With r2SCAN, we obtain for CuIn (No. 191) a density of 8.07 g/cm³, an energy above competing phases of -2 meV/atom, a cohesive energy of 3.21 eV/atom and a states at Fermi level of 0.32 per eV per atom.
With r2SCAN, we obtain for half-Heusler YNiBi a formation energy of -0.76 eV per atom.
With r2SCAN+rVV10, we obtain for In(NO3)2F (No. 2) a volume of 12.8 Å³ per atom.
With r2SCAN with independent particles and HSE06's gap, at 589 nm, we obtain for RbSbO2 (C2/c) a birefringence at 589 nm, if that lies below the direct gap of 0.179 and a refractive index at 589 nm, if that lies below the direct gap of 1.93.
With r2SCAN+D3, we obtain for tetragonal scheelite BiVO4 (I41/a) a formation energy of -2.13 eV per atom.
Calculations on BeO (No. 55) (temperature: 300, bands: hse06, carriers: holes, doping: 19) with strained cells' levels (r2SCAN, without spin-orbit coupling) yield a holes' deformation potential of 2.8 eV.
Calculations on CaHSeI (Ima2) with r2SCAN yield a formation energy of -1.26 eV per atom.
Calculations on BaCaPt (Pnma) with r2SCAN yield a density of 6.71 g/cm³, an energy above competing phases of 38 meV/atom, a cohesive energy of 4.00 eV/atom and a states at Fermi level of 0.32 per eV per atom.
Calculations on Mg2Cu2GeSi (No. 99) with r2SCAN yield a computed band gap of 0.00 eV.
Calculations on zircon-type ScPO4 (I41/amd) with r2SCAN+D4 yield a magnetic moment of 0.00 μB per atom.
Calculations on CaPtSi3 (No. 107) with r2SCAN yield a formation energy of -0.68 eV per atom.
Calculations on PdSbAs (P213) with linear response in PBEsol yield an electron-phonon coupling λ of 0.26.
With r2SCAN, we obtain for LaNiH3 (No. 63) a magnetic moment of 0.17 μB per atom.
Calculations on La2Cu2I (No. 194) with r2SCAN+rVV10 yield a computed band gap of 0.00 eV.
Calculations on ZrMnAs (F-43m) with r2SCAN yield a largest atomic moment of 2.55 μB, a magnetisation of 0.43 T, a size of the spin polarisation at Fermi level of 100 % and a lead of parallel spins over the best other order of 16 meV per magnetic atom.
As measured, HfB (phase not stated) has a formation enthalpy of -47 kcal/mol (298 K). Calculations on B27 HfB with r2SCAN yield a formation energy of -0.79 eV per atom.